Within GW (G0W0@PBE), rhombohedral GaInSc2Se6 (R3, no. 146) (+3% (0001) biaxial strain) is found to have a calculated band gap of 1.27 eV.

trigonal Zn4SSeTe2 (P3m1, no. 156) was studied in MACE-MPA-0 (machine-learned potential), where its volume equals 25.9 Å³/atom.